monoclinic InCoTlF6 in C2/m | hybrid DFT (HSE06) | calculated least direct gap: 3.90 eV | calculated band gap with spin-orbit coupling: 3.61 eV